DFT results

ScSn<sub>4</sub>Y<sub>2</sub>Zr in Cm, no. 8 by DFT-PBEsol => formation enthalpy -0.7 eV per atom